Computed values

Q: What does ωB97M-V//PBE0-D3(BJ) give for the gas-phase reaction WF5(NiPr2) → WF5 + NiPr2 (remark: not checked against measurements; unsure, as CCSD(T) disagrees)?
A: The enthalpy of bond dissociation at 298 K is 278.5 kJ mol⁻¹, the ΔG_rxn at 298 K and 1 bar is 212 kJ mol⁻¹, the ΔG_rxn at 500 K and 1 bar is 168 kJ mol⁻¹ and the ΔG_rxn at 700 K and 1 bar is 124 kJ mol⁻¹.

Q: What does ωB97M(2)//PBE0-D3(BJ) give for the gas-phase reaction Ge(OiPr)4 → Ge(OiPr)3 + OiPr (remark: not checked against measurements)?
A: The enthalpy of bond dissociation at 298 K is 402.1 kJ mol⁻¹.

Task: estimate the ωB97M-V//PBE0-D3(BJ) result for the gas-phase reaction SiH3Me → SiH3 + Me.
Answer: enthalpy of bond dissociation at 298 K 377.2 kJ mol⁻¹, ΔG_rxn at 298 K and 1 bar 331 kJ mol⁻¹, ΔG_rxn at 500 K and 1 bar 298 kJ mol⁻¹ and ΔG_rxn at 700 K and 1 bar 266 kJ mol⁻¹

Q: What does ωB97M-V//PBE0-D3(BJ) give for the gas-phase reaction MgCl(NiPr2) → MgCl + NiPr2 (remark: not checked against measurements)?
A: The enthalpy of bond dissociation at 298 K is 303.6 kJ mol⁻¹, the ΔG_rxn at 298 K and 1 bar is 255 kJ mol⁻¹, the ΔG_rxn at 500 K and 1 bar is 220 kJ mol⁻¹ and the ΔG_rxn at 700 K and 1 bar is 186 kJ mol⁻¹.